Computed values

crystal	space group	method	net moment [μB/atom]
K2LiGaF6	Fm-3m	r2SCAN meta-GGA	0.00
monoclinic YNaP2O7	P21	r2SCAN meta-GGA	0.00